Relaxed structures from a DFT study of SiMe3(NMe2) adsorbed on bare GaSb(110)

They can include metastable forms and reference structures, such as a clean host or a free molecule. Learned potentials proposed many of the starting structures, and made any amorphous part.

A slab (C5Ga30H15NSb30Si), relaxed in r2SCAN+rVV10 with the first 24 atoms held:
82
Lattice="12.9496 0 0 0 12.209 0 0 0 30" pbc="T T F"
Sb 2.157 4.775 5.002
Sb 6.475 4.777 5
Sb 10.793 4.775 5.002
Sb 2.159 10.876 5
Sb 6.475 10.875 5.001
Sb 10.791 10.876 5
Ga 0 3.484 5.759
Ga 4.317 3.487 5.758
Ga 8.633 3.487 5.758
Ga 0 9.585 5.756
Ga 4.316 9.586 5.758
Ga 8.633 9.586 5.758
Sb 0 1.48 7.437
Sb 4.318 1.482 7.436
Sb 8.632 1.482 7.436
Ga 2.156 6.043 7.356
Ga 6.475 6.041 7.355
Ga 10.794 6.043 7.356
Sb 0 7.59 7.443
Sb 4.316 7.584 7.438
Sb 8.634 7.584 7.438
Ga 2.16 12.147 7.351
Ga 6.475 12.145 7.352
Ga 10.789 12.147 7.351
Ga 0.011 3.006 9.594
Ga 8.634 3.002 9.603
Sb 2.17 4.541 9.559
Sb 6.473 4.528 9.555
Sb 10.798 4.537 9.571
Ga 4.321 9.176 9.557
Ga 8.622 9.172 9.573
Ga 12.942 9.184 9.568
Sb 2.163 10.717 9.603
Sb 6.464 10.728 9.61
Sb 10.781 10.714 9.593
Ga 4.317 2.978 9.658
Sb 4.34 7.545 11.633
Ga 6.483 6.006 11.742
Ga 2.166 6.059 11.723
Sb 8.645 7.542 11.659
Sb 12.946 7.569 11.656
Sb 0.017 1.488 11.771
Sb 8.606 1.479 11.788
Ga 10.799 6.022 11.769
Ga 10.791 12.171 11.841
Sb 4.297 1.59 11.944
Ga 2.205 12.161 11.866
Ga 6.416 12.169 11.884
Ga 8.589 3.522 13.429
Ga 12.92 3.564 13.381
Ga 0.008 9.514 13.372
Ga 4.373 9.469 13.357
Ga 8.713 9.495 13.359
Ga 4.219 3.443 13.956
Sb 6.47 4.893 14.13
Sb 2.065 4.974 14.103
Sb 2.203 10.708 14.133
Sb 6.542 10.706 14.138
Sb 10.752 4.816 14.156
Sb 10.827 10.823 14.161
H 1.568 1.591 14.712
H 4.221 0.511 15.101
H 5.793 1.333 15.054
C 4.899 1.16 15.658
C 1.26 1.735 15.749
H 0.494 2.516 15.786
N 4.244 2.458 15.949
H 0.805 0.799 16.08
H 6.166 3.204 16.427
H 5.203 0.647 16.575
C 5.156 3.223 16.837
Si 2.676 2.204 16.87
H 4.833 4.259 16.919
H 2.282 4.65 17.186
H 3.074 12.056 17.563
H 5.189 2.773 17.836
C 2.292 3.76 17.817
C 2.97 0.807 18.073
H 1.289 3.654 18.24
H 2.982 3.928 18.645
H 2.092 0.736 18.722
H 3.839 0.954 18.718

A slab (C5Ga30H15NSb30Si), relaxed in r2SCAN+rVV10 with the first 24 atoms held:
82
Lattice="12.9496 0 0 0 12.209 0 0 0 30" pbc="T T F"
Sb 2.157 4.775 5.002
Sb 6.475 4.777 5
Sb 10.793 4.775 5.002
Sb 2.159 10.876 5
Sb 6.475 10.875 5.001
Sb 10.791 10.876 5
Ga 0 3.484 5.759
Ga 4.317 3.487 5.758
Ga 8.633 3.487 5.758
Ga 0 9.585 5.756
Ga 4.316 9.586 5.758
Ga 8.633 9.586 5.758
Sb 0 1.48 7.437
Sb 4.318 1.482 7.436
Sb 8.632 1.482 7.436
Ga 2.156 6.043 7.356
Ga 6.475 6.041 7.355
Ga 10.794 6.043 7.356
Sb 0 7.59 7.443
Sb 4.316 7.584 7.438
Sb 8.634 7.584 7.438
Ga 2.16 12.147 7.351
Ga 6.475 12.145 7.352
Ga 10.789 12.147 7.351
Ga 0.001 3.037 9.587
Ga 4.311 3.04 9.582
Ga 8.639 3.041 9.583
Sb 2.157 4.585 9.59
Sb 6.475 4.578 9.587
Sb 10.795 4.585 9.591
Ga 0.001 9.139 9.594
Ga 4.317 9.136 9.59
Ga 8.634 9.134 9.592
Sb 2.158 10.679 9.587
Sb 6.475 10.678 9.58
Sb 10.793 10.68 9.587
Sb 0.002 1.482 11.735
Sb 4.306 1.467 11.715
Sb 8.639 1.469 11.716
Sb 0.003 7.588 11.749
Sb 4.322 7.6 11.748
Sb 8.631 7.589 11.748
Ga 6.471 6.046 11.817
Ga 10.79 6.048 11.828
Ga 2.168 6.052 11.824
Ga 2.149 12.134 11.824
Ga 10.799 12.142 11.821
Ga 6.471 12.15 11.8
Ga 0.003 3.482 13.418
Ga 4.305 3.458 13.395
Ga 8.653 3.458 13.399
Ga 0.006 9.589 13.433
Ga 4.33 9.556 13.496
Ga 8.632 9.579 13.45
Sb 6.478 4.72 14.139
Sb 6.484 10.92 14.145
Sb 2.167 4.767 14.173
Sb 10.791 4.765 14.178
Sb 2.16 10.883 14.182
Sb 10.798 10.883 14.178
H 7.639 7.599 15.274
H 4.541 8.305 15.271
H 4.934 6.762 16.043
H 8.442 9 16.043
C 8.128 7.961 16.184
H 9.022 7.352 16.343
C 4.556 7.762 16.263
H 3.503 7.69 16.563
H 4.664 10.392 16.773
N 5.351 8.443 17.229
H 6.414 5.447 17.398
Si 6.941 7.869 17.644
C 4.78 9.712 17.63
H 3.785 9.567 18.069
C 6.82 6.087 18.184
H 7.809 5.696 18.435
H 5.41 10.207 18.367
H 7.762 9.966 18.711
C 7.61 8.93 19.023
H 6.181 5.987 19.065
H 8.582 8.54 19.334
H 6.959 8.928 19.899
